Simulation summary

| Crystal | System | Functional | Remark | Impurity segregation energy from substitutional solution in bulk copper, energetically most favourable site (negative if bound) [eV] |
|---|---|---|---|---|
| sulfur at the Σ3 (112)[1-10] symmetric tilt grain boundary in fcc copper | area per solute atom of 0.63 nm² | DFT (PBEsol) | the same calculation in r2SCAN missed its lab check | -0.41 |